Computed values

Within rev-vdW-DF2, Ti(CH3)I3 adsorbed on Al-terminated γ-TiAl(110) is found to have a minimum adsorbate–surface Ti–Al distance of 2.75 Å, a shortest Ti(adsorbate)–Ti(surface) bond length of 2.77 Å, a minimum adsorbate–surface C–Al distance of 2.14 Å, a minimum adsorbate–surface I–Al distance of 2.72 Å, a titanium–carbon bond length in the adsorbate of 2.36 Å and a d_max(C-H) within the adsorbate of 1.11 Å.